Simulation summary

PBEsol run on In2CoNiSb2, (11-20) film, about 9 Å thick ({110} on the underlying cubic axes) finished: work function = 4.51 eV
r²SCAN+SOC run on AuAl(100) slab in Pnma, 9.3 Å film finished: work function = 4.24 eV
PBEsol+SOC run on PtNi₂, (010)-oriented film, about 11 Å thick finished: work function = 5.38 eV
AM05 run on ZrRhPdAl(100) slab in I-4m2, 6.2 Å film finished: work function = 3.56 eV
HSE06 run on KRh₂As₂(101) slab in I4/mmm, 11.4 Å film finished: work function = 4.33 eV
PBEsol run on half-Heusler ZrPdGe(110) slab in F-43m, 10.8 Å film finished: work function = 4.02 eV
r²SCAN+SOC run on AgCu5 in P4/mmm, (110) surface, 3.7 Å film finished: work function = 4.68 eV
HSE06 run on RbSb(010) slab in P2₁/c, 14.3 Å film finished: work function = 3.00 eV
LDA run on RhPdZnAl(110) slab in P4mm, 10.7 Å film finished: work function = 5.11 eV
r2SCAN run on Co2GaAl in Fm-3m, (110) surface, 10.0 Å film (remark: doubtful: the cells may be in different spin or electronic states, so their differences needn't come from the stated change) finished: work function = 4.92 eV
PBEsol run on Ba₂ZnAl₂(010) slab in Immm, 6.8 Å film finished: work function = 2.73 eV
r2SCAN run on CaHfN₂(10-10) slab in R-3m, 9.4 Å film finished: work function = 3.86 eV
vdW-DF3-opt1 run on Ru₂Rh₂NiAl₅, (110)-oriented film, about 8 Å thick, with Ir for the outermost Ru finished: work function = 5.06 eV
r2SCAN run on WCo(11-20) slab in R-3m, 6.7 Å film finished: work function = 4.15 eV
SOGGA run on BaAuAl₂Ge(100) slab in I4mm, 8.9 Å film finished: work function = 3.49 eV
r2SCAN run on Rh4Ni5 in I4/mmm, (100) surface, 11.6 Å film finished: work function = 4.27 eV
HSE06 run on Sc2CuGa3 in P3m1, (11-20) surface, 4.2 Å film finished: work function = 4.17 eV
HSE06 run on Sr₃Ga₄(100) slab in Immm, 10.7 Å film finished: work function = 3.02 eV
r2SCAN run on ScZrSnC(11-20) slab in P-6m2, 6.7 Å film finished: work function = 3.07 eV
r²SCAN+SOC run on ordered Zr₀.₅Ti₀.₅PtSi(11-20) slab in R3m, 4.2 Å film finished: work function = 3.74 eV
HISS run on TiMoSi(001) slab in Pnma, 8.0 Å film finished: work function = 4.50 eV
PBEsol run on BaSr₄Zn(101) slab in P4/mmm, 11.6 Å film finished: work function = 2.53 eV
PBEsol+SOC run on WCrO₄(010) slab in Cmmm, 6.7 Å film (remark: not the ground state) finished: work function = 5.13 eV
LDA run on L12 Pt₃Sn(311) slab in Pm-3m, 6.0 Å film finished: work function = 5.17 eV
r²SCAN+rVV10 run on Ti₃Pd₂(110) slab in P4/mmm, 8.0 Å film (remark: doubtful) finished: work function = 4.08 eV
PBEsol run on YAu₄(001) slab in C2/m, 9.4 Å film finished: work function = 4.87 eV
PBEsol run on V2ZnN in P63/mmc, (10-10) surface, 5.0 Å film finished: work function = 4.09 eV
HSE06 run on tetratantalum hafnium pentacarbide(001) slab in I4/m, 6.7 Å film finished: work function = 3.19 eV
HSE06 run on ZrNi₂In₅(100) slab in I4/mmm, 4.3 Å film finished: work function = 4.07 eV
HSE06 run on Hf₃Ti₂TaN₆(010) slab in C2/m, 4.7 Å film finished: work function = 3.24 eV
PBEsol run on Ru₃Co₂(10-10) slab in P-3m1, 9.1 Å film finished: work function = 4.89 eV
PBEsol run on RuAl₈(001) slab in I4/mmm, 7.8 Å film finished: work function = 4.43 eV